First-principles data

Compound & Space group & System & Functional & Remark & Result \\
\hline
α-Al$_{2}$O$_{3}$ & R$\bar{3}$c & vacancy-hafnium pair (V$_{\mathrm{Al}}$–Hf$_{\mathrm{Al}}$), energetically preferred configuration in each charge state & HSE06 hybrid DFT & the supercell may bias an open shell's anisotropy; not checked against measurements & formation energy change ΔE$_{form}$ at the VBM for defect charge -1 and a -1.5% hydrostatic change in cell volume 316 meV; formation energy change ΔE$_{form}$ at the VBM for defect charge -1 and a +1.5% hydrostatic change in cell volume -323 meV; strain-induced shift in formation energy under -2% in-plane biaxial strain on (001), q = -1, E$_{F}$ = E$_{VBM}$ 300 meV; strain-induced shift in formation energy under +2% in-plane biaxial strain on (001), q = -1, E$_{F}$ = E$_{VBM}$ -655 meV; ΔE$_{form}$ (-1% strain, uniaxial stress ∥ [100], q = -1, E$_{F}$ at VBM, most stable orientation) -5 meV; ΔE$_{form}$ (+1% strain, uniaxial stress ∥ [100], q = -1, E$_{F}$ at VBM, most stable orientation) -142 meV \\
Mo & Im$\bar{3}$m & decohesion at a (100) layer of iridium atoms substituting for molybdenum, 1 Ir per 4 primitive in-plane unit cells (planar density 2.52 × 10¹⁴ cm⁻²), electrically neutral cell, fracture plane between layers initially 1.58 Å apart & RPBE on rescaled r²SCAN geometries & not checked against measurements; may be of another magnetic state & change in work of separation per Ir solute atom vs. the undoped crystal, without surface relaxation -1.44 eV; maximum traction under rigid separation (estimated at the r2SCAN peak-traction opening) 34.4 GPa; peak traction change Δσ$_{max}$/σ$_{max}$,0 relative to the pure crystal (estimated at the r²SCAN peak opening) -7.4 % \\